Calculated properties

[PBE0] beta-gallia, complex of an indium substitutional on gallium and a magnesium substitutional on gallium: binding energy (positive if they attract) (In_Ga(0) + Mg_Ga(+1) → In_Ga–Mg_Ga(+1)) = 0.12 eV, binding energy (positive if they attract) (In_Ga(0) + Mg_Ga(0) → In_Ga–Mg_Ga(0)) = 0.01 eV, binding energy (positive if they attract) (In_Ga(0) + Mg_Ga(-1) → In_Ga–Mg_Ga(-1)) = 0.00 eV
[PBE0] ordered Hf0.5Zr0.5O2 (Pc), complex of an aluminum substitutional on zirconium and an yttrium substitutional on hafnium, ordered alloy structure (remark: the host may rearrange around Al_Zr–Y_Hf(+1); the host may rearrange around Al_Zr(+1)): binding energy (positive if they attract) (Al_Zr(+1) + Y_Hf(0) → Al_Zr–Y_Hf(+1)) = 1.35 eV